{"compound": "monoclinic In5BiS2Se2Te5", "space_group": "Cm", "method": "rVV10", "energy of mixing ΔE_mix (reference states: Bi6S2Se2Te5 and In6S2Se2Te5, both in space group C2/m) [meV atom⁻¹]": -0.035}